With r2SCAN meta-GGA, we obtain for InKI₂ (space group R3̄m, rhombohedral) a volume of 44.0 Å³/atom.
With GGA-PBE, we obtain for NbErBa₂O₆ (space group I4/m, tetragonal) a formation energy of -3.12 eV/atom.
Calculations on TaTiSc₂N₅ (space group Cm, monoclinic) with GGA-PBEsol yield a magnetic moment of 0.00 μB/atom.
Calculations on Ir₂NiHf (space group P4/mmm, tetragonal) with r2SCAN meta-GGA yield a density of 17.75 g/cm³, an energy above competing phases of 12 meV/atom, a cohesive energy of 7.04 eV/atom and a states at Fermi level of 0.64 per eV per atom.
Calculations on BiRhGd (space group Pnma, orthorhombic) with GGA-PBE yield a volume of 23.2 Å³/atom.
Calculations on Fe₅Li₂O₈ (space group P1, triclinic) with r2SCAN+U yield a density of 3.78 g/cm³ and an energy above competing phases of 82 meV/atom.
With GGA-PBE, we obtain for TaAgCs₂Te₄ (space group Fddd, orthorhombic) a magnetic moment of 0.00 μB/atom.
With a study of an altermagnet's splitting in HSE06 (with r2SCAN+U+rVV10's k-mesh correction), we obtain for CrFe₂Br₆ (space group Pnnm, orthorhombic) (remark: from a coarse k-mesh) a mean altermagnetic splitting in HSE06 of 0.071 eV.